DFT results

Crystal & System & Theory & Remark & Saturation packing density, limited by available sites or by a loss of over 0.5 eV in energy gain relative to the first molecule [molecules per nm²] \\
\hline
clean TiN(100) surface & inhibitor layer of thiophene (bound by thiophene → C4H3S* + ½ H2), slab cell with a surface area of 1.78 nm² & r2SCAN+rVV10 & this method missed its lab check on layers' densities and losses; its electronic state is in doubt; this layer may not form & 3.9 \\
amorphous Al$_{2}$O$_{3}$ with 7.2×10¹⁴ OH/cm² & inhibitor layer of hexamethyldisilazane (bound by SiMe3(NHSiMe3) + H* → SiC3H9* + SiC3H11N), slab cell with a surface area of 1.11 nm² & r2SCAN+rVV10 & this method missed its lab check on layers' densities and losses; one patch of a glass that a learned potential made; the slab has a lower form; this layer may not form & 2.7 \\